## orthorhombic TmNaGeO4 in Pnma
r²SCAN results
bulk modulus divided by modulus of rigidity: 1.92
vl: 5.48 km s⁻¹
shear sound velocity: 3.04 km s⁻¹
Debye sound velocity vD: 3.38 km s⁻¹
ΘD: 424 K
lower limit of lattice thermal conductivity: 1.1 W m⁻¹ K⁻¹

## triclinic TaIn3O7 in P-1
HSE results
calculated bandgap energy: 3.10 eV

## shirokshinite (Mg2NaKSi4O10F2)
r²SCAN results
energy spacing of the two uppermost valence bands: 0.08 eV

## RbMnSbCl6 in P312
r²SCAN+U+rVV10 results
asymptotic Curie temperature: -1.8 K

## Ag3ZrF8 in Pm-3m
r²SCAN results
ħω_p: 0.90 eV
vF,rms: 0.79 ×10⁵ m/s
ρλ: 51.9 ×10⁻¹⁶ Ω m²
spin polarization of the current: -100 %

## orthorhombic Zn2Au4Pd3 in Immm
r²SCAN results
resistivity × MFP, worst axis: 13.3 ×10⁻¹⁶ Ω m²

## monoclinic Co3SnP4O16 in Pm
r²SCAN+U results
electron effective mass along the b axis: 16 mₑ
a-axis electron effective mass: 19 mₑ

## monoclinic Ti2NiCaO6 in C2/c
r²SCAN+U results
B0: 61 GPa

## Sc3Pt4Al4 in Immm
r²SCAN results
average volume per atom: 17.4 A^3/atom

## tetragonal InHgLiF6 in P42nm
r²SCAN results
m*_DOS (electrons): 0.55 mₑ
effective density of states in the conduction band at 300 K: 1e+19 cm⁻³
energy difference between the first and second conduction bands: 1.24 eV
effective mass of holes: 2.4 mₑ
density-of-states mass md* for holes: 17 mₑ
effective density of states at the valence band edge at 300 K: 1.8e+21 cm⁻³

## monoclinic MoGd2O6 in C2/c
r²SCAN results
number of electrons in occupied 5d states per Gd atom: 1.1
band center ε_5d − E_VBM of occupied Gd states: -2.88 eV
number of electrons in occupied 4f states per Gd atom: 7.1
band center ε_4f − E_VBM of occupied Gd states: -2.44 eV
number of electrons in occupied 4d states per Mo atom: 3.4
band center ε_4d − E_VBM of occupied Mo states: -5.01 eV

## tetragonal Pd3AgS4 in P42/m
r²SCAN results
elastic shear modulus: 26.1 GPa
Young's modulus: 72.1 GPa
Poisson's ratio ν: 0.38
volumetric mass density: 6.30 g cm⁻³
modulus of hydrostatic compression: 99.9 GPa
universal elastic anisotropy index: 1.3

## hexagonal Rh6SmGe4 in P-6m2
r²SCAN results
ε2^inter(0.5 eV): 38
ε2^inter(0.75 eV): 43
ε2^inter(1 eV): 35
ε2^inter(1.25 eV): 30
ε2^inter(1.5 eV): 28
ε2^inter(2 eV): 21

## orthorhombic UAgNaSe3 in Cmcm
r²SCAN+rVV10 results
principal component of the electric field gradient at the sodium site: 0.23 ×10²¹ V/m²
electric field gradient asymmetry η at the sodium nucleus: 0.92
magnitude of the Na quadrupole coupling constant: 0.590 MHz
maximum sodium nuclear quadrupole resonance (NQR) frequency: 0.334 MHz
principal component of the electric field gradient at the silver site: -3.13 ×10²¹ V/m²
electric field gradient asymmetry η at the silver nucleus: 0.50

## cubic U2BaN4 in Fd-3m
r²SCAN results
average volume per atom: 18.3 A^3/atom

## triclinic C9H10N6O9Zn in P-1
r²SCAN+rVV10 results
mean Zn Bader volume: 9.5 Å3
mean C Bader volume: 9.0 Å3
mean O Bader volume: 16.1 Å3
mean N Bader volume: 9.8 Å3
mean H Bader volume: 4.6 Å3

## rhombohedral VMg2SbO6 in R3
r²SCAN results
15 component of the elastic stiffness tensor in Voigt notation: 13.5 GPa

## orthorhombic InAg9Mg2La2 in C222
r²SCAN results
resistivity × MFP, worst axis: 19.8 ×10⁻¹⁶ Ω m²

## monoclinic Co3O5F in P2/m
r²SCAN+U results
number of electrons in occupied 3d states per Co atom: 7.0
occupied Co 3d band centre relative to EF: -3.54 eV
number of electrons in occupied 2p states per O atom: 4.8
occupied O 2p band centre relative to EF: -3.92 eV
number of electrons in occupied 2p states per F atom: 5.6
occupied F 2p band centre relative to EF: -5.93 eV

## orthorhombic Sn4Mg4La3 in Immm
r²SCAN results
density of states at the Fermi energy: 0.40 per eV per atom

## tetragonal Al2Ga2Ca in I4/mmm
r²SCAN results
principal component of the electric field gradient at the calcium site: 0.69 ×10²¹ V/m²
electric field gradient asymmetry η at the calcium nucleus: 0.00
magnitude of the Ca quadrupole coupling constant: 0.679 MHz
maximum calcium nuclear quadrupole resonance (NQR) frequency: 0.146 MHz
principal component of the electric field gradient at the gallium site: 0.22 ×10²¹ V/m²
electric field gradient asymmetry η at the gallium nucleus: 0.00

## RaCa6O(PO4)4 in R-3m
HSE results
calculated minimum direct band gap: 6.05 eV
calculated Eg^SOC: 6.04 eV
calculated min. direct gap (incl. SOC): 6.04 eV

## trigonal cadmium oxide (CdO) in P3m1
r²SCAN results
formation energy: -1.17 eV atom⁻¹
expt.: CdO (cubic, Fm-3m): formation enthalpy -60.86 kcal/mol (298 K)

## monoclinic chlorofluoromethane (CH2ClF) in P21
r²SCAN results
r2SCAN band gap without spin-orbit coupling: 6.58 eV